Simulation summary

Task: estimate the r2SCAN on HSE06 geometries result for a gold-on-aluminum substitution (AuAl) in sapphire (Al2O3) (charge +1, spin 1/2, about C1 symmetry, nucleus: O with 3 Al at 1.90 to 2.08 Å and 1 Au at 2.01 Å, 2.01 Å from the atom with the most spin).
Answer: C_Q(¹⁷O) -6.59 MHz and net spin within the atom's Voronoi cell 0.029 electrons

Q: What does HSE give for a tin–oxygen defect pair (Sn_Hf–O_i) in monoclinic HfO2 (space group P21/c) (charge +1, spin 1/2, about C1 symmetry, nucleus: O with 1 O at 1.37 Å and 2 Hf at 2.16 to 2.55 Å, part of the defect and with the most spin) (remark: the sign means little, as η is near 1)?
A: The C_Q(¹⁷O) is 14.4 MHz and the nuclear quadrupole coupling asymmetry η is 0.98.

Q: What does r2SCAN on HSE06 geometries give for a carbon–lanthanum defect pair (CO–LaZr) in ordered Hf0.5Zr0.5O2 (space group Pc) (polar orthorhombic phase, Hf and Zr in alternate (001) planes, charge 0, spin 1/2, on the O site with 1 Hf and 2 Zr at a mean 2.11 Å, about C1 symmetry, nucleus: O with 2 Hf at 2.15 to 2.18 Å and 2 Zr at 2.15 to 2.36 Å, 2.55 Å from the atom with the most spin) (remark: the sign means little, as η is near 1)?
A: The C_Q(¹⁷O) is -1.26 MHz.

Task: estimate the r2SCAN on HSE06 geometries result for an iron-on-zirconium substitution (FeZr) in monoclinic ZrO2 (space group P21/c) (charge -2, spin 2, about C1 symmetry, nucleus: O with 2 Zr at 2.00 to 2.03 Å and 1 Fe at 2.15 Å, 2.15 Å from the atom with the most spin).
Answer: C_Q(¹⁷O) -0.37 MHz and net spin within the atom's Voronoi cell 0.061 electrons

Task: estimate the r2SCAN on HSE06 geometries result for a silicon–titanium defect pair (SiGa–TiGa) in monoclinic Ga2O3 (charge +1, spin 1/2, on the Ga site with 4 O at a mean 1.84 Å and the Ga site with 6 O at a mean 2.00 Å, about Cs symmetry, nucleus: O with 2 Ga at 1.82 to 1.93 Å and 1 Ti at 2.00 Å, 2.0 Å from the atom with the most spin, mean of 2 alike).
Answer: C_Q(¹⁷O) -3.80 MHz and net spin within the atom's Voronoi cell 0.018 electrons